Computed values

Calculations on the band of the Ga-O stretch of O bonded to Ga and Si (mixed with the Si-O stretch of O bonded to Ga and Si; 2 modes per cell) at the reacting site after the step O-H* + O-SiH2(NEt2)* → (O)2SiH2* + HNEt2 (earlier: SiH2(NEt2)2 binds at O-H and loses NEt2 as HNEt2) on amorphous InGaZnO4 with 6.9 OH per nm² (1.2 nm² cell) with r2SCAN+rVV10 (remark: such values missed their lab check in r2SCAN+rVV10; one small patch, and a learned potential made the glass; the product may have lower forms) yield a harmonic wavenumber of the band's lowest mode of 535 cm-1, a harmonic wavenumber of the band's highest mode of 562 cm-1, a harmonic wavenumber (as seen by a field normal to the surface) of 559 cm-1 and a harmonic wavenumber (as seen by a field parallel to the surface) of 543 cm-1.

Calculations on the band of the Si-O stretch of OH bonded to Si (mixed with the motion of the slab's own bonds; bend of OH bonded to Hf and Si; 5 modes per cell) at the reacting site after the step O-H* + Hf(OMe)4 → O-Hf(OMe)3* + MeOH on hydroxylated α-cristobalite SiO2(101) (single silanols, 4.9 OH/nm²) (cell covering 1.6 square nanometres) with rev-vdW-DF2 (remark: not checked against measurements; the product may have lower forms) yield an infrared intensity (per cell, field normal to the surface) of 150 km/mol.

With DFT-r2SCAN, we obtain for Au diffusion along the coincidence interface of Ir(111) with O-terminated α-quartz SiO2(0001) (matched at 13:4 surface cells, rotated by 13.9°, SiO2 strained by -0.4% and -0.4%) (remark: this method missed its lab check; an idealized interface; may depend on the cell's width) an activation energy including any defect formation (along [-101]) of 2.60 eV, an activation energy including any defect formation (along [1-21]) of 2.60 eV, an activation energy in the easiest direction minus the bulk's of -1.36 eV and an activation energy in the easiest direction minus the bulk's, plus the segregation energy of -2.92 eV.

Calculations on CH3CHCHC adsorbed on the Al/Cu-terminated (101) surface of θ-CuAl2 with r2SCAN+rVV10//rev-vdW-DF2 (remark: the same calculation in rev-vdW-DF2 missed its lab check) yield a formation energy (against CH4(g) and H2(g)) of 4.71 eV.

With HSE06 (partly with r2SCAN force constants) + T-matrix and Boltzmann transport, we obtain for C incorporated on the O sublattice in baddeleyite (zirconium dioxide) (threefold-coordinated O site, -2 charge state, free-carrier scattering neglected, defect concentration 1×10²⁰ cm⁻³) (remark: the same calculation in r2SCAN missed its lab check on dopants that give free carriers; the defect's scattering is probably a little low; the host's anharmonic force constants fit less well than usual) a mean phonon-defect scattering rate from the force-constant change alone (1.5 THz) of 4.0 ns⁻¹, a mean phonon-defect scattering rate from the force-constant change alone (2 THz) of 18 ns⁻¹, a mean phonon-defect scattering rate from the force-constant change alone (3 THz) of 82 ns⁻¹, a mean phonon-defect scattering rate from the force-constant change alone (4 THz) of 88 ns⁻¹, a mean phonon-defect scattering rate from the force-constant change alone (6 THz) of 66 ns⁻¹ and a mean phonon-defect scattering rate from the force-constant change alone (8 THz) of 85 ns⁻¹.

With RPBE ΔSCF on r2SCAN+rVV10 geometries, we obtain for a surface Cu atom (bonded to H and 9 Cu, and to Ge of the adsorbate; 0.1 Å above the adsorbate-free surface's top heavy atom; one of 2 alike) beside the adsorbed product of the step GeH4 → GeH3* + H* on bare Cu(111) (coverage 1.14 per nm²) (remark: its lab check passed, but had no case like this; the product may have lower forms) a core-level Cu 2p3/2 binding energy (from the Fermi level, calibrated to one measured line) of 932.84 eV and a core-level Cu 2p3/2 binding-energy shift (relative to the substrate's own line) of 0.03 eV.

With LAK with a full core hole on r2SCAN geometries, we obtain for an O atom (of a hydroxyl; neighbours Ga at 1.89 Å (which has 4 O), Ga at 2.11 Å (5 O); H at 0.971 Å; 0.97 Å from the defect) at interstitial H (charge +1; as a hydroxyl; nearest metals Ga at 2.4 Å, Ga at 2.5 Å, Ga at 3.2 Å, Ga at 3.2 Å and In at 3.5 Å) in amorphous indium gallium zinc oxide with an atomic ratio of In:Ga:Zn = 2:3:1 (broadening of 1 eV, energy axis shifted so the ZnO peak matches experiment) (remark: not checked against measurements; a learned potential made the glass; includes a lasting rearrangement of the glass) a peak cross-section of the O K-edge absorption (1st of 2 peaks) of 1.65 Mb and a peak cross-section of the O K-edge absorption (2nd of 2 peaks) of 0.47 Mb.

Calculations on Ga migration by the vacancy mechanism in TiSi (space group Pnma) (on Si's site, paired with a vacancy of Si, axes b < c < a) with optB86b-vdW on r2SCAN geometries (remark: the same calculation in r2SCAN missed its lab check) yield an activation energy of diffusion at a fixed vacancy concentration of 2.81 eV.

Calculations on an O atom (bonded to 2 In and 2 Zn at 1.90 to 2.30 Å) in amorphous indium gallium zinc oxide with an atomic ratio of In:Ga:Zn = 2:1:3 (defect-free, melt-quenched sample 3) with HSE06 on r2SCAN geometries (remark: such values missed their lab check; a learned potential made the glass) yield a quadrupole coupling C_Q of ¹⁷O of -2.36 MHz.

With harmonic transition-state theory on r2SCAN+rVV10//rev-vdW-DF2, we obtain for the elementary step RuCl2(CO)* → RuCl(CO)* + Cl* at the Al/Ru-terminated (110) surface of RuAl (remark: the same calculation in rev-vdW-DF2 missed its lab check on barriers; the slab's lower magnetic state isn't used) a log10 of the forward rate constant in s⁻¹ (200 °C) of 11.4, a log10 of the forward rate constant in s⁻¹ (300 °C) of 11.5, a log10 of the forward rate constant in s⁻¹ (400 °C) of 11.7 and a log10 of the backward rate constant in s⁻¹ (300 °C, per site at unit coverages) of 10.0.

Calculations on the gas-phase dissociation Co2(CO)8⁻ → Co(CO)4⁻ + Co(CO)4 with ωB97M-V//ωB97X-D3(BJ) (remark: not checked against measurements; the double hybrid and the other functionals disagree; spin-contaminated) yield a dissociation energy at 0 K of 0.32 eV.

With harmonic transition-state theory on optB88-vdW//rev-vdW-DF2, we obtain for (CH3)2NNH2* → N(CH3)2* + NH2* on CH2CHCH2-precovered Rh(111) (3.0 CH2CHCH2/nm²) (1.01 nm² of surface per periodic cell) (remark: the same calculation in rev-vdW-DF2 missed its lab check on clean surfaces' barriers; any barrier to entering the layer is left out; may be too fast, as any rise to the separated fragments isn't counted) a log10 of the reaction probability per collision from the gas (300 °C, if the layer doesn't block it) of -0.1.

Calculations on interstitial H near the HfO2/GaN(0001) interface (1.3 Å from interface 1 into the amorphous HfO2, Ga-polar (0001) GaN/HfO2, 1 O neighbours in charge state +1, 2 Hf in charge state -1, Fermi level at the valence-band maximum of GaN, referenced to H2 molecules) with DFT-r2SCAN (remark: one site in one model; includes a wider rearrangement of the stack; not converged with the cell's size; not checked against measurements) yield a formation energy (charge -1) of 2.70 eV.

With rev-vdW-DF2, we obtain for an ordered monolayer of the phosphonic acid C12H24F3O3P (R-PO(OH)2 → RPO3H* + ½ H2, R = 12,12,12-trifluorododecyl) on clean platinum (111) surface (5 molecules/nm², 1 per cell) (remark: this kind of calculation missed its lab check; such changes were mostly too negative; includes a rearrangement of the surface) a change in work function on coating of -0.46 eV.

Calculations on S on a lattice site neighboring Pt on a lattice site in diamond cubic silicon (charge -1, spin 1/2, about Cs symmetry, nucleus: Si with 4 Si at 2.36 to 2.37 Å, 5.96 Å from the atom with the most spin, mean of 2 alike) with DFT-HSE06 (remark: this charge is never the stable one; the isotropic part lacks core polarization) yield a principal ²⁹Si hyperfine value (smallest in size) of -26.9 MHz, a principal ²⁹Si hyperfine value (middle in size) of -27.6 MHz and a principal ²⁹Si hyperfine value (largest in size) of -38.9 MHz.

With DFT-r2SCAN, we obtain for nickel at the coincidence interface joining the (111) face of copper to the tantalum-terminated (0001) face of trigonal Ta2N (ground-state solute site, one solute per 0.72 nm² of interface, lattice-matched at 13:9 surface cells with a 13.9° twist, Ta2N strained by -1.2% and -1.2%) (remark: an idealized interface, with no sites tried inside the Ta2N) a shortest Ni-Ta distance from the solute of 2.43 Å, a shortest Ni-Cu distance from the solute of 2.43 Å, a Bader charge of the Ni solute of -0.38 e and a Voronoi volume of the Ni solute of 12.4 Å³.

Calculations on tantalum diboride (space group P6/mmm) with DFT-r2SCAN yield a mean Bader charge of B of -0.77 e.

With TASK on r2SCAN geometries, we obtain for InP (F-43m) with Hg replacing 3.12% of the In atoms (6.1×10²⁰ cm⁻³) (periodically arranged neutral impurities, cell dimensions from r2SCAN+rVV10 for the undoped crystal, no spin-orbit interaction) (remark: the same calculation in HSE06 missed its lab check) a rise of the absorption edge (undoped host with as many holes in rigid bands) of 0.329 eV, an optical effective mass (undoped host with as many holes in rigid bands) of 0.497 m_e and a unscreened plasma energy (undoped host with as many holes in rigid bands) of 1.30 eV.

Calculations on Mg incorporated on the Al sublattice neighboring Ge incorporated on the Al sublattice in wurtzite aluminum nitride (space group P63mc) (charge +1, spin 1/2, about Cs symmetry, nucleus: Ge with 4 N at 1.85 to 1.88 Å, part of the defect, 4.95 Å from the atom with the most spin) with DFT-HSE06 yield a quadrupole coupling eQVzz/h of ⁷³Ge of 5.67 MHz, a field-gradient asymmetry η of 0.36, a net spin on the atom (in its Voronoi cell) of 0.001 electrons and a net p spin on the atom (in its PAW sphere) of 0.001 electrons.

With r2SCAN+rVV10, we obtain for O diffusion along the coincidence interface of Mo(110) with two sheets of graphene (supercell with 16:22 surface unit cells, rotation angle 6.2°, in-plane strains in graphene of -0.1% and -2.6%) (remark: the same calculation in r2SCAN missed its lab check; an idealized interface) a migration barrier of the interstitial O (along [-111]) of 1.79 eV and a migration barrier of the interstitial O (along [1-12]) of 1.79 eV.

Calculations on an O atom (neighbours Zn at 1.95 Å (which has 4 O), Zn at 1.98 Å (4 O), Zn at 2.01 Å (4 O), Zn at 2.02 Å (3 O); 3.26 Å from the defect) at an O vacancy (charge 0; the missing O was bonded to 4 Zn; nearest metals Zn at 1.5 Å, Zn at 1.6 Å, Zn at 1.9 Å, Zn at 2.2 Å and Zn at 3.1 Å) in a-Ga-Zn-O (cation ratio Ga:Zn = 1:2) with DFT-r2SCAN (remark: such values missed their lab check; a learned potential made the glass) yield a quadrupole coupling C_Q of ¹⁷O of 3.52 MHz and a field-gradient asymmetry η of 0.83.

With DD-r2SCAN + one-dimensional multiphonon theory with HSE06 coupling, we obtain for Ni incorporated on the Al sublattice in rhombohedral perovskite LAO (spin-polarized, total moment 0 μB at charge state +1 and 1 μB at charge state 0) (remark: such values missed their lab check badly, and real capture can be far faster) a direct multiphonon capture cross-section at 300 K (hole capture at charge 0) of 2.1e-16 cm².

Calculations on substitutional silicon (Si_Al) near the interface in an amorphous Al2O3-on-SiO2 stack, both layers amorphous (1.7 Å into the amorphous Al2O3 from interface 2, at a site bonded to 4 O, Fermi level at the VBM of amorphous Al2O3, against Si and fcc Al) with DFT-r2SCAN (remark: one site in one model; includes a wider rearrangement of the stack; not converged with the cell's size; not checked against measurements) yield a formation energy (charge +1) of -1.17 eV.

Calculations on In incorporated on the Sb sublattice in stibnite antimony sulfide (space group Pnma) (4c Wyckoff site, 5 S neighbors at an average of 2.70 Å, chemical potentials referenced to the elemental phases (Δμ_i = 0)) with DFT-HSE06 (remark: not checked against measurements) yield a formation energy with Fermi level in mid gap of -0.50 eV, a most stable charge with Fermi level in mid gap of 0.00 e, a formation energy with Fermi level at valence band top (charge 0) of -0.50 eV and a formation energy with Fermi level at valence band top (charge -2) of 2.46 eV.

Calculations on α-Ga2O3 (R-3c) doped with Hf on 1.56% of the Ga sites (6.5×10²⁰ cm⁻³) (regularly spaced neutral dopants, constrained to the pristine r2SCAN cell, no SO coupling) with TASK on r2SCAN geometries (remark: not checked against measurements) yield a mean energy of the Hf d level in the conduction band (above the valence band edge) of 6.92 eV, a bottom of the Hf d level in the conduction band (above the valence band edge) of 6.78 eV, a top of the Hf d level in the conduction band (above the valence band edge) of 7.08 eV, a filling of the Hf d level in the conduction band of 0.0 % and a share on Hf of the Hf d level in the conduction band of 58 %.

With r2SCAN+rVV10, we obtain for I-covered Ir(100) at a coverage of 10.2 I atoms/nm², starting from the clean surface (simulation cell with a 1.18 nm² cross-section parallel to the surface) (remark: a rebuilt layer, which a real surface needn't reach) a mean Bader charge before the modification (surface Ir bonded to 1 I of the added atoms) of -0.06 e, a mean Bader charge after the modification (surface Ir bonded to 1 I of the added atoms) of -0.02 e, a mean length of the intact back bonds to Ir before the modification (surface Ir bonded to 1 I of the added atoms) of 2.672 Å and a mean length of the intact back bonds to Ir after the modification (surface Ir bonded to 1 I of the added atoms) of 2.682 Å.

Calculations on antipolar orthorhombic ZrO2 (space group Pbca) with substitutional calcium at 3.12% of cation sites, charge-compensating vacancies at 1.56% of O sites and uncompensated vacancies at another 3.12% of O sites (zero pressure, one Zr31CaO61 SQS) with DFT-r2SCAN (remark: not checked against measurements) yield an energy relative to the polar Pca21 phase of -7.3 meV per formula unit.

Calculations on the aqueous cleavage of the Si-O bond of Si(OH)3-OSi(CH3)3 (a cluster model of a silylated oxide or low-k film) by water (helped by H3PO4) (3 further explicit waters, etchant at 1 mol/L, associative path) with LC-ωPBE-D3(BJ)/SMD//B3LYP-D4 (remark: this method missed its lab check; in ωB97M-V/SMD it lies below a neighboring minimum, so is no barrier from that side) yield a Gibbs energy of the third transition state relative to the separated reactants (Si-O breaks, 25 °C) of 83.6 kJ/mol.

With DFT-HSE06, we obtain for Li on Ge's site in cristobalite-like GeSe2 (space group I-42d) (remark: the host's gap may be too narrow) a transition level above valence band (+3/+1) of 0.33 eV and a transition level below conduction band (+3/+1) of 2.12 eV.

With DFT-r2SCAN, we obtain for Au incorporated on the Ga sublattice in zinc-blende gallium(III) arsenide (charge-neutral, N↑ − N↓ = 2) (remark: rough, as its electronic state depends on the k-points) a distance from Au to As (the nearest As) of 2.47 Å and a distance from Au to As (the 2nd to 4th nearest As) of 2.52 Å.

With r2SCAN+rVV10, we obtain for the etch step *OH + *OH → *O + H2O(g) (H2O forming from OH and a neighbouring OH; once the site has reacted with 2 HF) on clean α-Al2O3(1-102) surface (computational cell spanning 1.22 nm² in the surface plane) (remark: not checked against measurements; a better way to the gas may need less; the initial surface may have a lower form) an overall barrier (largest rise from any state to a later one, desorption included) of 4.11 eV.

Calculations on a Si dangling bond back-bonded to three O atoms near the interface of SiO2 on Si0.5Ge0.5(001) strained to Si (3.6 Å into the amorphous SiO2 from interface 2, total charge 0, reaction: Si-F + H2O → Si-OH + HF) with DFT-r2SCAN (remark: one path at one site in one model; the products have a lower arrangement; not checked against measurements) yield an energy of the final state relative to the neutral passivated site alone and H2O in the gas of 0.38 eV.